We ran DFT-PBE on AuSe in P63/mmc (remark: doubtful: it includes the strain energy of another functional's geometry) and found that its energy per atom referenced to form 1 in space group C2/m is 222.6 meV atom⁻¹.
We ran PW91 on BiI in P63/mmc, hexagonal (remark: doubtful: it includes the strain energy of another functional's geometry) and found that its energy per atom referenced to form 1 in space group C2/m is 710.6 meV atom⁻¹.